Task: estimate the SevenNet-0 (machine-learned potential) result for LiLuPdSi (lithium lutetium palladium silicide) (F4̄3m).
Answer: ΔH_f -0.68 eV atom⁻¹

Task: estimate the MACE-MPA-0 (machine-learned potential) result for LiBS₂ (I4̄2d).
Answer: ΔH_f -0.82 eV atom⁻¹

Task: estimate the PBEsol result for TaMnO2F4 (P4/mmm) (2 + 2 superlattice) (remark: not the ground state).
Answer: ΔH_f -2.46 eV atom⁻¹

Q: What does r2SCAN+rVV10 give for Ca₄AgAuN₂ (calcium silver gold nitride) (Amm2) (1 + 1 superlattice) (remark: doubtful: it includes the strain energy of another functional's geometry)?
A: The ΔH_f is -0.85 eV atom⁻¹.

Task: estimate the vdW-DF-cx result for LaCaTeSe (P4mm) (2 + 2 superlattice) (remark: doubtful: it includes the strain energy of another functional's geometry).
Answer: ΔH_f -1.84 eV atom⁻¹

Q: What does r2SCAN give for A15 PdTi₃?
A: The ΔH_f is -0.35 eV atom⁻¹.

Task: estimate the LDA result for the Mg-Ag-Hg compound Mg₂Ag₃Hg (P3̄m1) (remark: doubtful: it includes the strain energy of another functional's geometry).
Answer: ΔH_f -0.20 eV atom⁻¹

Task: estimate the MACE-MPA-0 (machine-learned potential) result for the V-Ga-Ir compound V₆GaIr (Pm3̄) (1 + 1 superlattice).
Answer: ΔH_f -0.35 eV atom⁻¹